Simulation summary

formula & case & method & instantaneous E$_k$ of Mo in the surface-normal direction at 107.24 fs [eV] & instantaneous E$_k$ of Mo in the surface-normal direction at 132.96 fs [eV] & instantaneous E$_k$ of Mo in the surface-normal direction at 164.48 fs [eV] & instantaneous E$_k$ of Mo in the surface-normal direction at 200.41 fs [eV] & instantaneous E$_k$ of Mo in the surface-normal direction at 242.41 fs [eV] \\
\hline
pristine Mo(211) & recoil ejection of Mo from the surface, outward kick perpendicular to the surface on the Mo atom (12 Mo-Mo surface bonds, 1.05 Å below the top atom), 0.97 nm² supercell at 0 K, one trajectory after 9.333 eV recoil & r2SCAN molecular dynamics & 2.57 & 1.74 & 1.14 & 0.79 & 0.60 \\